Computed values

[PET-MAD-S 1.6 (machine-learned potential)] WTiC (R3m): bulk modulus B_0 = 230 GPa
[PET-OMAD-S (machine-learned potential)] Mg2CdZnTe4 (Cm): bulk modulus B_0 = 38 GPa
[PET-OMat-S (machine-learned potential)] In3GaBr3 (Pm-3m): bulk modulus B_0 = 30 GPa
[PBE] gallium antimonide (GaSb): bulk modulus B_0 = 45 GPa [experiment: bulk modulus = 56.43 GPa]